r²SCAN on r²SCAN+rVV10 geometries predicts that a C atom (bonded to 2 H and 2 C) of intact adsorbed (3-aminopropyl)triethoxysilane on clean Cu(111) surface (coverage 0.67 per nm²) has a Bader charge of C (ground state) of 0.03 e, a Bader charge of C (with the core hole, counting its charge) of -1.06 e and an adsorbate's gain of Bader electrons with the core hole (which overstates the charge transfer) of 0.34.
PBEsol on r²SCAN geometries predicts that Ga on Hf's site at the I2 stacking fault on (0001) in Hf [P63/mmc] (remark: not checked against measurements) has a segregation energy (on the site nearest the fault plane, negative if bound) of -0.294 eV.
r²SCAN ΔSCF on r²SCAN+rVV10 geometries predicts that an O atom (bonded to C and Ru, and to Ru of the surface; O-C 1.29 Å, O-Ru 2.12 Å, O-surface Ru 2.30 Å; one of 2 alike) of intact adsorbed Ru(acac)3 on clean Ru(0001) surface (coverage 0.63 per nm²) (remark: its lab check passed, but had no case like this; partly dissociated, with a bond stretched by over 18%) has a core-level O 1s binding energy (from the Fermi level, calibrated to one measured line) of 531.95 eV.
PBEsol gives the band of the symmetric C-H stretch of CH3 bonded to C (2 modes per cell) at the reacting site after the step O-H* + GaEt3 → O-GaEt2* + C2H6 on hydroxylated m-HfO2(-111) (2.3 terminal OH and 2.3 μ-OH per nm²) (1.3 nm² cell) (remark: not checked against measurements; the product may have lower forms) an infrared intensity (per cell, field normal to the surface) of 26 km/mol.
r2SCAN predicts that a C_O-Ga_Al pair in α-Al2O3 (charge 0, C1 symmetry, local vibrational mode: the only one) (remark: may lie within the host's longitudinal optical band) has a share of the mode's kinetic energy (on the defect's C) of 0.75, a share of the mode's kinetic energy (on an Al 1.93 Å from the defect's C) of 0.07, a share of the mode's kinetic energy (on a Ga 1.89 Å from the defect's C) of 0.03 and an angle of the motion from the c axis (for the defect's C) of 47 degrees.
BEEF-vdW on rev-vdW-DF2 geometries gives an ordered monolayer of the aminosilane C14H16F17NSi (O-H* + R-SiMe2(NMe2) → O-SiMe2R* + HNMe2, R = 1H,1H,2H,2H-perfluorodecyl) on 4H-SiC(0001), with one OH on each top Si atom (2.44 molecules per nm², 1 per cell) (remark: not checked against measurements; on the hexagonally stacked one of this polytype's two terraces) a reaction energy per molecule (from the uncoated surface and the gas, negative if favourable) of -0.67 eV.
PBEsol ΔSCF on r²SCAN+rVV10 geometries predicts that a C atom (bonded to H and 2 C) of intact adsorbed hexafluoroacetylacetone (enol) on bare Al(111) (coverage 0.91 per nm²) (remark: its lab check passed, but had no case like this) has a core-level C 1s binding energy (from the Fermi level, calibrated to one measured line) of 284.59 eV.
B3LYP-D4/C-PCM gives the Si(NH2)3-OSiH3 + H2PO4⁻ reaction in water (Si–O cleavage, silicon oxynitride cluster model) (3 further explicit waters, etchant at 1 mol/L, associative path) (remark: this method missed its lab check; probably overstates the barrier, as another protonated group would leave first) a Gibbs energy rise at 25 °C (between the two points that set ωB97M-V's barrier) of 83.1 kJ/mol.
ωB97M-V//ωB97X-D3(BJ) predicts that the gas-phase dissociative ionization e⁻ + LaCp2H → LaCpH + Cp⁺ + 2 e⁻ (remark: not checked against measurements) has a thermochemical threshold energy at 0 K of 12.78 eV.
HSE06 on r²SCAN+rVV10 geometries predicts that polar orthorhombic (Pca21) ZrO2 with La on 6.25% of the cation sites and Cl on 3.12% of the anion sites (stress-free, one quasi-random Zr30La2O62Cl2 cell, lowest unconstrained path found for polarization reversal in 32 formula units) (remark: the saddle is unconfirmed) has a computed band gap (at the transition state) of 5.17 eV.
optB88-vdW//rev-vdW-DF2 predicts that the reaction CHC* → CH* + C* on Al/Cu-terminated θ-CuAl2(101) (remark: the same calculation in rev-vdW-DF2 missed its lab check; the saddle has no imaginary mode on a rigid slab; the surface itself rearranges) has an activation barrier from the adsorbed reactant of 1.15 eV.
r²SCAN+rVV10 gives lone vanadium atom on a free-standing one-layer GaS membrane with one missing S atom in the top face (remark: not checked against measurements; a trap on the path costs more to leave; from below, a trap on the path costs more to leave) a barrier to pass through the sheet from where it lands (from above) of 1.77 eV and a barrier to pass through the sheet from where it lands (from below) of 1.00 eV.